We ran HSE06 on RhSrF6 in R-3, no. 148 (remark: doubtful: it relaxed to a cell whose proportions differ from the given one's by over 8%) and found that its Hill shear modulus is 8.78 GPa, its isotropic Young's modulus in the Voigt–Reuss–Hill (VRH) scheme is 17.45 GPa, its elastic tensor component C11 is 15.26 GPa, its elastic tensor component C12 is -6.58 GPa, its elastic tensor component C13 is 5.41 GPa and its elastic tensor component C33 is 25.76 GPa.

When IrNbTaTi in F-43m, no. 216 is calculated with SevenNet-0 (machine-learned potential), the Hill shear modulus is 23.90 GPa, the isotropic Young's modulus in the Voigt–Reuss–Hill (VRH) scheme is 69.38 GPa, the elastic tensor component C11 is 257.7 GPa, the elastic tensor component C12 is 227.7 GPa, the elastic tensor component C44 is 32.63 GPa and the VRH Poisson's ratio is 0.451.

We ran PET-MAD-S 1.6 (machine-learned potential) on IrLaNaSr2 in P4/mmm, no. 123 and found that its Hill shear modulus is 15.06 GPa, its isotropic Young's modulus in the Voigt–Reuss–Hill (VRH) scheme is 38.98 GPa, its elastic tensor component C11 is 52.64 GPa, its elastic tensor component C12 is 7.60 GPa, its elastic tensor component C13 is 20.16 GPa and its elastic tensor component C33 is 105.8 GPa.

When Sn2NiRuV2 in I-42d, no. 122 is calculated with MACE-MPA-0 (machine-learned potential), the Hill shear modulus is 36.17 GPa, the isotropic Young's modulus in the Voigt–Reuss–Hill (VRH) scheme is 99.88 GPa, the elastic tensor component C11 is 212.7 GPa, the elastic tensor component C12 is 108.1 GPa, the elastic tensor component C13 is 101.8 GPa and the elastic tensor component C33 is 206.1 GPa.

When Ga4In2N3Sb3 in P3m1, no. 156 is calculated with PET-OMat-S (machine-learned potential), the Hill shear modulus is 14.99 GPa, the isotropic Young's modulus in the Voigt–Reuss–Hill (VRH) scheme is 41.50 GPa, the elastic tensor component C11 is 71.31 GPa, the elastic tensor component C12 is 52.70 GPa, the elastic tensor component C13 is 46.22 GPa and the elastic tensor component C33 is 111.7 GPa.

We ran PET-OMAD-S (machine-learned potential) on AlCd4 in Immm, no. 71 and found that its Hill shear modulus is 10.30 GPa, its isotropic Young's modulus in the Voigt–Reuss–Hill (VRH) scheme is 29.12 GPa, its VRH Poisson's ratio is 0.413, its speed of sound (longitudinal, polycrystalline) is 2.997 km/s, its polycrystalline shear wave velocity is 1.151 km/s and its Debye temperature ΘD from the average sound velocity is 142.3 K.

We ran rev-vdW-DF2 on PtSn2Te6 in P-3m1, no. 164 and found that its Hill shear modulus is 13.25 GPa, its isotropic Young's modulus in the Voigt–Reuss–Hill (VRH) scheme is 36.09 GPa, its elastic tensor component C11 is 83.28 GPa, its elastic tensor component C12 is 33.40 GPa, its elastic tensor component C13 is 32.54 GPa and its elastic tensor component C33 is 46.53 GPa.

We ran PBEsol on ordered Al0.5Ga0.5PTe3Se in P1, no. 1 and found that its Hill shear modulus is 12.47 GPa, its isotropic Young's modulus in the Voigt–Reuss–Hill (VRH) scheme is 31.40 GPa, its highest Γ-point phonon frequency of the simulation cell is 389.1 cm^-1, its excess enthalpy over a mechanical mixture of P1 AlPTe3Se and P1 GaPTe3Se is -0.023 meV/atom, its VRH Poisson's ratio is 0.259 and its speed of sound (longitudinal, polycrystalline) is 2.749 km/s.

We ran PET-OMat-S (machine-learned potential) on ZnAl2Se2S2 in P2 and found that its Hill shear modulus is 29.51 GPa, its isotropic Young's modulus in the Voigt–Reuss–Hill (VRH) scheme is 73.56 GPa, its highest Γ-point phonon frequency of the simulation cell is 438.0 cm^-1, its excess enthalpy over a mechanical mixture of P-42m ZnAl2Se4 and P-42m ZnAl2S4 is 5.328 meV/atom, its VRH Poisson's ratio is 0.246 and its speed of sound (longitudinal, polycrystalline) is 4.966 km/s.

We ran SevenNet-l3i5+D3(BJ) (machine-learned potential) on ordered Na1.5Li0.5Te in P-4m2, no. 115 and found that its Hill shear modulus is 8.88 GPa, its isotropic Young's modulus in the Voigt–Reuss–Hill (VRH) scheme is 22.95 GPa, its elastic tensor component C11 is 30.38 GPa, its elastic tensor component C12 is 13.03 GPa, its elastic tensor component C13 is 12.31 GPa and its elastic tensor component C33 is 30.17 GPa.

When ordered HgS0.2Se0.8 in I-4, no. 82 is calculated with Stillinger-Weber (force field), the Hill shear modulus is 19.76 GPa, the isotropic Young's modulus in the Voigt–Reuss–Hill (VRH) scheme is 52.90 GPa, the elastic tensor component C11 is 77.62 GPa, the elastic tensor component C12 is 41.37 GPa, the elastic tensor component C13 is 44.65 GPa and the elastic tensor component C33 is 74.35 GPa.

When Ru5Ta2W in Fmm2, no. 42 is calculated with PET-OMAD-S (machine-learned potential), the Hill shear modulus is 86.25 GPa, the isotropic Young's modulus in the Voigt–Reuss–Hill (VRH) scheme is 234.3 GPa, the VRH Poisson's ratio is 0.358, the speed of sound (longitudinal, polycrystalline) is 5.124 km/s, the polycrystalline shear wave velocity is 2.408 km/s and the Debye temperature ΘD from the average sound velocity is 329.6 K.

When MgCaRb2F6 in Fm-3m, no. 225 is calculated with SevenNet-0+D3(BJ) (machine-learned potential), the Hill shear modulus is 34.18 GPa, the isotropic Young's modulus in the Voigt–Reuss–Hill (VRH) scheme is 85.65 GPa, the elastic tensor component C11 is 114.4 GPa, the elastic tensor component C12 is 29.40 GPa, the elastic tensor component C44 is 29.54 GPa and the VRH Poisson's ratio is 0.253.

We ran MACE-MPA-0 (machine-learned potential) on ordered SrS0.2Se0.8 in I4/mmm, no. 139 and found that its Hill shear modulus is 29.19 GPa, its isotropic Young's modulus in the Voigt–Reuss–Hill (VRH) scheme is 71.53 GPa, its elastic tensor component C11 is 80.15 GPa, its elastic tensor component C12 is 32.54 GPa, its elastic tensor component C13 is 17.32 GPa and its elastic tensor component C33 is 96.08 GPa.

We ran SevenNet-l3i5 (machine-learned potential) on V3Ta2C2N3 in P3m1, no. 156 and found that its Hill shear modulus is 118.8 GPa, its isotropic Young's modulus in the Voigt–Reuss–Hill (VRH) scheme is 320.6 GPa, its elastic tensor component C11 is 497.5 GPa, its elastic tensor component C12 is 297.4 GPa, its elastic tensor component C13 is 217.2 GPa and its elastic tensor component C33 is 757.8 GPa.

We ran PET-OMAD-S (machine-learned potential) on ordered Hg0.25Zn0.75Te0.75S0.25 in Cm, no. 8 and found that its Hill shear modulus is 20.48 GPa, its isotropic Young's modulus in the Voigt–Reuss–Hill (VRH) scheme is 54.07 GPa, its highest Γ-point phonon frequency of the simulation cell is 265.2 cm^-1, its excess enthalpy over a mechanical mixture of Cm HgZn3S4 and Cm HgZn3Te4 is 36.48 meV/atom, its VRH Poisson's ratio is 0.320 and its speed of sound (longitudinal, polycrystalline) is 3.532 km/s.

We ran PET-OMAD-S (machine-learned potential) on ordered ZrSiTe0.5Se0.5 in P4mm, no. 99 and found that its Hill shear modulus is 54.00 GPa, its isotropic Young's modulus in the Voigt–Reuss–Hill (VRH) scheme is 132.8 GPa, its elastic tensor component C11 is 184.9 GPa, its elastic tensor component C12 is 68.25 GPa, its elastic tensor component C13 is 63.92 GPa and its elastic tensor component C33 is 71.85 GPa.

When SnSr6SiNF in F-43m, no. 216 is calculated with SG4, the Hill shear modulus is 33.81 GPa, the isotropic Young's modulus in the Voigt–Reuss–Hill (VRH) scheme is 79.79 GPa, the elastic tensor component C11 is 87.36 GPa, the elastic tensor component C12 is 18.62 GPa, the elastic tensor component C44 is 33.45 GPa and the VRH Poisson's ratio is 0.180.

When K2MgTe2 in Ibam is calculated with PET-OMAD-S+D3(BJ) (machine-learned potential), the Hill shear modulus is 7.34 GPa, the isotropic Young's modulus in the Voigt–Reuss–Hill (VRH) scheme is 19.67 GPa, the VRH Poisson's ratio is 0.341, the speed of sound (longitudinal, polycrystalline) is 2.959 km/s, the polycrystalline shear wave velocity is 1.455 km/s and the Debye temperature ΘD from the average sound velocity is 149.8 K.

We ran PBEsol on hexagonal potassium bismuthide in P63/mmc, no. 194 and found that its Hill shear modulus is 5.86 GPa, its isotropic Young's modulus in the Voigt–Reuss–Hill (VRH) scheme is 15.06 GPa, its elastic tensor component C11 is 21.48 GPa, its elastic tensor component C12 is 10.90 GPa, its elastic tensor component C13 is 3.65 GPa and its elastic tensor component C33 is 26.19 GPa.

When Bi2SrO6 in P-31m, no. 162 is calculated with PBEsol, the Hill shear modulus is 35.83 GPa, the isotropic Young's modulus in the Voigt–Reuss–Hill (VRH) scheme is 93.48 GPa, the elastic tensor component C11 is 170.4 GPa, the elastic tensor component C12 is 90.22 GPa and the elastic tensor component C13 is 47.93 GPa.

When Cu2GeSSe2 in Cmc21 is calculated with PBEsol, the Hill shear modulus is 30.84 GPa, the isotropic Young's modulus in the Voigt–Reuss–Hill (VRH) scheme is 81.26 GPa, the VRH Poisson's ratio is 0.317, the speed of sound (longitudinal, polycrystalline) is 4.623 km/s, the polycrystalline shear wave velocity is 2.391 km/s and the Debye temperature ΘD from the average sound velocity is 293.6 K.

When Al4BAs3Bi2 in R3m, no. 160 is calculated with PET-OMat-S (machine-learned potential), the Hill shear modulus is 23.23 GPa, the isotropic Young's modulus in the Voigt–Reuss–Hill (VRH) scheme is 60.90 GPa, the elastic tensor component C11 is 75.42 GPa, the elastic tensor component C12 is 35.70 GPa, the elastic tensor component C13 is 39.11 GPa and the elastic tensor component C33 is 113.3 GPa.

When TlHPbF6 in P1, no. 1 is calculated with PBEsol, the Hill shear modulus is 7.69 GPa, the isotropic Young's modulus in the Voigt–Reuss–Hill (VRH) scheme is 19.98 GPa, the VRH Poisson's ratio is 0.298, the speed of sound (longitudinal, polycrystalline) is 2.143 km/s and the polycrystalline shear wave velocity is 1.149 km/s.

When WTi2B6 in R-3m, no. 166 is calculated with PET-OMat-S (machine-learned potential), the Hill shear modulus is 223.8 GPa, the isotropic Young's modulus in the Voigt–Reuss–Hill (VRH) scheme is 523.9 GPa, the elastic tensor component C11 is 601.9 GPa, the elastic tensor component C12 is 91.20 GPa, the elastic tensor component C13 is 142.5 GPa and the elastic tensor component C33 is 438.7 GPa.

We ran PET-OMAD-S (machine-learned potential) on YNa3O3 in Pm-3m, no. 221 and found that its Hill shear modulus is 56.93 GPa, its isotropic Young's modulus in the Voigt–Reuss–Hill (VRH) scheme is 140.5 GPa, its elastic tensor component C11 is 183.7 GPa, its elastic tensor component C12 is 40.03 GPa, its elastic tensor component C44 is 48.69 GPa and its VRH Poisson's ratio is 0.234.

When Zn2Ca2OSe2F2 in I4/mmm, no. 139 is calculated with SevenNet-l3i5 (machine-learned potential), the Hill shear modulus is 24.19 GPa, the isotropic Young's modulus in the Voigt–Reuss–Hill (VRH) scheme is 64.80 GPa, the elastic tensor component C11 is 122.0 GPa, the elastic tensor component C12 is 77.43 GPa, the elastic tensor component C13 is 41.70 GPa and the elastic tensor component C33 is 75.77 GPa.

When Sn2GeSe3 in P3m1, no. 156 is calculated with PBEsol (remark: doubtful), the Hill shear modulus is 12.10 GPa, the isotropic Young's modulus in the Voigt–Reuss–Hill (VRH) scheme is 33.55 GPa, the elastic tensor component C44 is 8.42 GPa, the VRH Poisson's ratio is 0.387, the speed of sound (longitudinal, polycrystalline) is 3.270 km/s and the polycrystalline shear wave velocity is 1.405 km/s.

When CaHfV2O8 in I-4m2 is calculated with PET-MAD-S 1.6 (machine-learned potential), the Hill shear modulus is 61.02 GPa, the isotropic Young's modulus in the Voigt–Reuss–Hill (VRH) scheme is 161.2 GPa, the elastic tensor component C11 is 274.2 GPa, the elastic tensor component C12 is 53.70 GPa, the elastic tensor component C13 is 88.78 GPa and the elastic tensor component C33 is 355.5 GPa.

When RhF3 (rhodium trifluoride) in R-3c, no. 167 is calculated with PBEsol, the Hill shear modulus is 37.94 GPa, the isotropic Young's modulus in the Voigt–Reuss–Hill (VRH) scheme is 95.10 GPa, the elastic tensor component C11 is 102.7 GPa, the elastic tensor component C12 is 23.75 GPa, the elastic tensor component C13 is 55.81 GPa and the elastic tensor component C33 is 118.2 GPa.

When ZnAu5La in I-4m2, no. 119 is calculated with PET-OMat-S (machine-learned potential), the Hill shear modulus is 18.38 GPa, the isotropic Young's modulus in the Voigt–Reuss–Hill (VRH) scheme is 52.08 GPa, the elastic tensor component C11 is 120.7 GPa, the elastic tensor component C12 is 106.9 GPa, the elastic tensor component C13 is 76.98 GPa and the elastic tensor component C33 is 172.8 GPa.

When TaAs2 in C2/m is calculated with PET-OMAD-S (machine-learned potential), the Hill shear modulus is 84.21 GPa, the isotropic Young's modulus in the Voigt–Reuss–Hill (VRH) scheme is 209.0 GPa, the VRH Poisson's ratio is 0.241, the speed of sound (longitudinal, polycrystalline) is 4.886 km/s, the polycrystalline shear wave velocity is 2.854 km/s and the Debye temperature ΘD from the average sound velocity is 361.5 K.